{"compound": "gallium arsenide", "space_group": "#216", "system": "(001)[110] shear loading, all other σ_ij = 0", "method": "RPBE", "remark": "not checked against measurements", "γ_eng at τ_peak [%]": 28}
{"compound": "titanium nitride", "space_group": "#225", "system": "(111)[-1-12] shear loading, all other σ_ij = 0", "method": "r2SCAN", "remark": "not checked against measurements; in r2SCAN an instability sets in before the peak", "γ_eng at τ_peak [%]": 24.5}
{"compound": "silicon carbide", "space_group": "#186", "system": "polytype 4H, shear plane (0001), shear direction [1-100], other σ_ij = 0", "method": "PBEsol", "remark": "not checked against measurements; the crystal gives way abruptly", "γ_eng at τ_peak [%]": 28}
{"compound": "copper", "space_group": "#225", "system": "(110)[001] shear loading, all other σ_ij = 0", "method": "RPBE", "remark": "not checked against measurements; in r2SCAN an instability sets in before the peak", "γ_eng at τ_peak [%]": 26.8}